DFT results

rearranged form of amorphous Si3N4 with NH2 and NH, then modified (added HCl: 5.2 per nm²), recoil ejection of NH4 from the surface, kick along the outward normal to the group NH4 as a whole, which has no covalent bonds to the surface and whose N lies 1.01 Å below the highest atom, 1.16 nm² cell at 0 K, one trajectory after a recoil of 5.975 eV | r2SCAN molecular dynamics (remark: a learned potential made the glass) | sphere-integrated magnetic moment on the NH4 fragment after 6.73 fs: 0.00 μ_B | sphere-integrated magnetic moment on the NH4 fragment after 13.57 fs: 0.00 μ_B | sphere-integrated magnetic moment on the NH4 fragment after 20.3 fs: 0.00 μ_B | sphere-integrated magnetic moment on the NH4 fragment after 26.74 fs: 0.00 μ_B | sphere-integrated magnetic moment on the NH4 fragment after 34.7 fs: 0.00 μ_B | sphere-integrated magnetic moment on the NH4 fragment after 42.68 fs: 0.00 μ_B